Simulation summary

Formula, Symmetry, Functional, Remark, Energy of mixing from Pt and Pd in the Fm-3m structure [meV/atom]
L12 Pd3Pt, Pm-3m, DFT (PBEsol), doubtful, -18.68